First-principles data

| compound | case | method | average Re-C bond distance [Å] | closest approach of nitrogen and hydrogen atoms in different molecules [Å] | closest approach of oxygen and hydrogen atoms in different molecules [Å] | closest approach of carbon and hydrogen atoms in different molecules [Å] | closest approach of rhenium and carbon atoms in different molecules [Å] |
|---|---|---|---|---|---|---|---|
| solid Re(C10H8N)(CO)3 (C10H8N has SMILES C1=C[N-]C(=C2C=CC=C2)C=C1) | molecular solid, P21/c, 4 f.u. per primitive cell | rev-vdW-DF2 | 2.173 | 2.54 | 2.42 | 2.73 | 4.29 |